Crystal, Symmetry, System, Functional, Remark, Result
TaN, Fm-3m, "free-standing 0.43 nm diameter [100] nanowire, 6 atoms per repeat, as Ta3N3", RPBE on rescaled r2SCAN geometries, not checked against measurements, "energy ΔE above the bulk crystalline phase (T = 0 K) 1.009 eV/atom; energy relative to bulk, normalised to the nominal surface area (T = 0 K) 1.61 J/m²"
tetragonal ditungsten nitride (W2N), I41/amd, "isolated [110] nanowire with a diameter of 0.48 nm, made, 9 atoms per repeat, as W6N3", DFT-r2SCAN, "not checked against measurements; partly reconstructed from the ideal cut; magnetic here, unlike the bulk, perhaps spuriously", "energy ΔE above the bulk crystalline phase (T = 0 K) 1.685 eV/atom; energy relative to bulk, normalised to the nominal surface area (T = 0 K) 2.67 J/m²"
TaSi2, P6222, "free-standing 0.65 nm diameter [0001] nanowire, 15 atoms per repeat, as Ta5Si10", DFT-r2SCAN, not checked against measurements; partly reconstructed from the ideal cut, "energy ΔE above the bulk crystalline phase (T = 0 K) 1.084 eV/atom; energy relative to bulk, normalised to the nominal surface area (T = 0 K) 1.95 J/m²"
cubic OsAl, Pm-3m, "free-standing (110) slab, 0.85 nm thick,, 4 atomic layers", PBEsol on rescaled r2SCAN geometries, not checked against measurements, "energy ΔE above the bulk crystalline phase (T = 0 K) 0.528 eV/atom; energy relative to bulk, normalised to the nominal surface area (T = 0 K) 2.67 J/m²"
orthorhombic palladium monosilicide (PdSi), Pnma, "free-standing (100) slab, 0.84 nm thick,, 12 atomic layers, both faces Si-terminated and cut 0.97 Å above the next Pd layer", PBEsol on rescaled r2SCAN geometries, not checked against measurements, "energy ΔE above the bulk crystalline phase (T = 0 K) 0.392 eV/atom; energy relative to bulk, normalised to the nominal surface area (T = 0 K) 1.80 J/m²"
orthorhombic titanium disilicide (TiSi2), Cmcm, "free-standing (110) slab, 0.8 nm thick,, 14 atomic layers, both faces Si-terminated and cut 0.40 Å above the next Si layer", PBEsol on rescaled r2SCAN geometries, not checked against measurements, energy per atom relative to the bulk crystal at 0 K (excess atoms referenced to diamond-structure Si) 0.421 eV/atom; surface energy per nominal area at 0 K (excess atoms referenced to diamond-cubic Si) 1.92 J/m²
cubic ScAl, Pm-3m, "isolated [100] nanowire with a diameter of 1.08 nm, made, 16 atoms per repeat, as Al8Sc8", RPBE on rescaled r2SCAN geometries, not checked against measurements, "energy ΔE above the bulk crystalline phase (T = 0 K) 0.602 eV/atom; energy relative to bulk, normalised to the nominal surface area (T = 0 K) 1.32 J/m²"
hexagonal titanium (Ti), P63/mmc, "free-standing (0001) slab, 5.1 nm thick,, 22 atomic layers", RPBE on rescaled r2SCAN geometries, not checked against measurements, "energy ΔE above the bulk crystalline phase (T = 0 K) 0.078 eV/atom; energy relative to bulk, normalised to the nominal surface area (T = 0 K) 1.79 J/m²"